First-principles data

Calculations on the O-site Cl dopant in a-InGaZnO₄ (at an O site originally bonded to Zn at 1.91 Å, In at 2.16 Å, In at 2.16 Å, In at 2.29 Å) with HSE06 (relaxed in HSE06) (remark: a learned potential made the glass; not checked against measurements; one site in one model; one of its charges may have a lower form) yield a transition level ε(+1/−1) measured down from the CBM of -0.97 eV.